crystal & space group & method & remark & result \\
\hline
BiScWO$_{6}$ & P$\bar{3}$1c & r2SCAN with spin–orbit coupling & - & VB spin splitting 0.00 meV; valence-band spin-splitting coefficient α 0.00 eV Å; spin-orbit-induced spin splitting in the conduction band 0.00 meV; coefficient α of the linear-in-k spin splitting in the conduction band 0.00 eV Å \\
Y2PdZn2 & C2/m & DFT (r2SCAN) & metallic, and in good metals electrons carry most of the heat & bulk modulus divided by modulus of rigidity 3.72; speed of sound (longitudinal) 4.05 km s⁻¹; transverse elastic wave velocity v$_{t}$ 1.80 km s⁻¹; average sound speed v$_{avg}$ 2.03 km s⁻¹; Θ$_{D}$ 219 K; κ$_{min}$ 0.56 W m⁻¹ K⁻¹ \\
KCaCuF$_{6}$ & Imma & DFT (r2SCAN) & - & conduction-band effective mass 6.10 m0 \\
LiPuO$_{2}$ & P2$_{1}$/c & r2SCAN shifted to the HSE06 gap & - & calculated excess of the optical onset over the energy gap 0.26 eV; photon energy hν at the 10 per micron onset of direct absorption 2.71 eV; linear absorption coefficient (direct transitions, 589 nm) 0.00 per μm; maximum theoretical PV efficiency for a 0.5-micrometer-thick absorber (direct absorption only) 11.8 % \\
ordered Zr$_{0.2}$Ti$_{0.8}$Co & P4/mmm & DFT (r2SCAN) & - & Zr-site V$_{zz}$ -3.84 ×10²¹ V/m²; asymmetry parameter η of the Zr EFG tensor 0.00; modulus of the zirconium nuclear quadrupole coupling e²Qq/h 16.4 MHz; highest pure quadrupole resonance frequency of zirconium 4.91 MHz \\
CaZn$_{3}$O$_{4}$ & Cm & DFT (r2SCAN) & - & bulk modulus divided by modulus of rigidity 4.68; speed of sound (longitudinal) 5.75 km s⁻¹; transverse elastic wave velocity v$_{t}$ 2.35 km s⁻¹; average sound speed v$_{avg}$ 2.65 km s⁻¹; Θ$_{D}$ 336 K; κ$_{min}$ 1.0 W m⁻¹ K⁻¹ \\
Ti$_{3}$Pd$_{2}$Al$_{3}$ & Immm & DFT (r2SCAN) & - & magnetic moment on the palladium atom 0.06 μB \\
Rh6AuZn5 & Immm & DFT (r2SCAN) & - & imaginary dielectric function ε$_{2}$ (interband only) at 3 eV 12; imaginary dielectric function ε$_{2}$ (interband only) at 5 eV 6.1 \\
Y2Pd4InSi3 & P-4m2 & DFT (r2SCAN) & - & distance between the nearest palladium and silicon atoms 2.34 Å; distance between the nearest palladium and indium atoms 2.62 Å; distance between the nearest yttrium and palladium atoms 3.15 Å \\
ScCo6Ge4Si2 & P6/mmm & DFT (r2SCAN) & - & cell volume per atom 12.4 Å3/atom \\
MgMn$_{3}$O(PO$_{4}$)$_{3}$ & P2$_{1}$/m & r2SCAN+U & - & VB1–VB2 splitting in the spin channel of the VBM 0.00 eV \\
Cu$_{8}$Ga$_{2}$Al & C2/m & DFT (r2SCAN) & metallic, and in good metals electrons carry most of the heat & bulk modulus divided by modulus of rigidity 3.10; speed of sound (longitudinal) 5.01 km s⁻¹; transverse elastic wave velocity v$_{t}$ 2.38 km s⁻¹; average sound speed v$_{avg}$ 2.67 km s⁻¹; Θ$_{D}$ 346 K; κ$_{min}$ 1.0 W m⁻¹ K⁻¹ \\
FeGa$_{4}$Al & I4/mcm & DFT (r2SCAN) & - & optical dielectric constant (real part, 633 nm) 2.1; optical dielectric constant (imaginary part, 633 nm) 35 \\
SrCuF$_{4}$ & I4$_{1}$/a & DFT (r2SCAN) & - & bulk modulus divided by modulus of rigidity 2.65; speed of sound (longitudinal) 4.77 km s⁻¹; transverse elastic wave velocity v$_{t}$ 2.39 km s⁻¹; average sound speed v$_{avg}$ 2.68 km s⁻¹; Θ$_{D}$ 328 K; κ$_{min}$ 0.90 W m⁻¹ K⁻¹ \\
silver hexachloroplatinate & R-3 & r2SCAN with spin–orbit coupling & - & VB spin splitting 0.00 meV; valence-band spin-splitting coefficient α 0.00 eV Å; spin-orbit-induced spin splitting in the conduction band 0.00 meV; coefficient α of the linear-in-k spin splitting in the conduction band 0.00 eV Å \\
C$_{28}$H$_{26}$Cu$_{2}$N$_{6}$S$_{4}$ & P$\bar{1}$ & r2SCAN+rVV10 & - & average Bader volume of N 15.6 Å³; average Bader volume of H 6.1 Å³; average Bader volume of Cu 13.6 Å³; average Bader volume of C 10.0 Å³; average Bader volume of S 27.9 Å³ \\
ScCuGa$_{5}$ & P4/mmm & DFT (r2SCAN) & - & N(E$_{F}$) 0.35 per eV per atom \\
CuSnAs$_{2}$ & Pmn2$_{1}$ & DFT (r2SCAN) & - & unscreened intraband plasma energy 3.68 eV; lowest bare plasma energy over all polarisations 3.08 eV; energy of the lowest-lying plasmon 15.75 eV; solar absorptance of an opaque sample 54 %; visible light transmittance of a 10 nm film 40 %; hyperbolic bandwidth 0.00 eV \\
Ba$_{2}$Ni$_{2}$In$_{3}$ & C2/m & DFT (r2SCAN) & - & 46 component of the elastic stiffness tensor in Voigt notation 0.7 GPa \\
C$_{2}$H$_{7}$NS & Cc & r2SCAN+rVV10 shifted to the HSE06 gap & - & n(0) 1.71; high-frequency dielectric constant 2.92; 589 nm refractive index 1.74; optical birefringence (λ → ∞) 0.020; birefringence at 589 nm 0.021; reciprocal dispersive power 37 \\
La$_{3}$Pd$_{4}$Zn$_{2}$ & C2/m & DFT (r2SCAN) & - & ΔE$_{f}$ -0.75 eV atom⁻¹ \\
Pd3BiSb & C2/m & DFT (r2SCAN) & - & Pd-4d N(E$_{F}$) per eV per Pd atom 0.27; Bi-6s N(E$_{F}$) per eV per Bi atom 0.036; Bi-6p N(E$_{F}$) per eV per Bi atom 0.50; Sb-5s N(E$_{F}$) per eV per Sb atom 0.082; Sb-5p N(E$_{F}$) per eV per Sb atom 0.33 \\
Ba$_{2}$In$_{2}$O$_{5}$ & C2/c & DFT (r2SCAN) & - & 46 component of the elastic stiffness tensor in Voigt notation -8.9 GPa \\
SrZr4N6 & Cmcm & DFT (r2SCAN) & - & energy separation between the two highest valence bands 0.00 eV \\
MgNi$_{4}$Zn$_{8}$ & I4/mmm & DFT (r2SCAN) & - & R at λ = 450 nm 50 %; R at λ = 550 nm 52 %; R at λ = 633 nm 54 %; R at λ = 650 nm 55 % \\
Hf$_{3}$MnCo$_{2}$ & P4/mmm & DFT (r2SCAN) & - & reflection dip wavelength λ$_{dip}$ 670 nm; R$_{min}$ at the reflectivity dip 45 % \\
AuP & Imma & hybrid DFT (HSE06) & - & calculated minimum vertical gap between the valence and conduction bands 1.29 eV; calculated SOC-corrected band gap 1.19 eV; calculated smallest same-k valence-to-conduction gap with SOC 1.20 eV \\
Mg$_{2}$Zn$_{5}$ & Ibam & DFT (r2SCAN) & - & per-atom electron population of the occupied Zn(3d) states 10; zinc 3d band centre (filled states only, Fermi level at zero) -7.85 eV \\
Mg$_{6}$CdIn & P$\bar{6}$m2 & DFT (r2SCAN) & - & ΔE$_{f}$ -0.09 eV atom⁻¹ \\
Sc2ZrRh3Si3 & Amm2 & DFT (r2SCAN) & - & Sc-3d N(E$_{F}$) per eV per Sc atom 0.48; Zr-4d N(E$_{F}$) per eV per Zr atom 0.75; Rh-4d N(E$_{F}$) per eV per Rh atom 0.48; Si-3p N(E$_{F}$) per eV per Si atom 0.25 \\
C$_{14}$H$_{24}$Cu$_{2}$O$_{18}$ & P$\bar{1}$ & r2SCAN+rVV10 & - & effective density of states in the valence band at 300 K 8.2e+20 cm⁻³; VB1–VB2 splitting in the spin channel of the VBM 0.15 eV; absolute energy difference between the majority- and minority-spin VBMs 0.05 eV \\
CaSi$_{6}$N$_{8}$ & Imm2 & DFT (r2SCAN) & - & energy separation between the two highest valence bands 0.42 eV \\